Calculated properties

[HSE06 ΔSCF on r2SCAN+rVV10 geometries] bare monoclinic HfO2(-111), surface Hf atom (bonded to 6 O, and to O of the adsorbate; 1.1 Å below the adsorbate-free surface's top heavy atom) beside the adsorbed product of the step MoO2Cl2 → MoO2Cl* + Cl*, coverage 0.76 per nm² (remark: its lab check passed, but had no case like this; its calibration, in a metal, may not carry over; the product may have lower forms; less sure for a transition metal in a compound): BE(Hf 4f7/2) relative to E_vac of the surface prior to adsorption (single-line experimental calibration) = 21.43 eV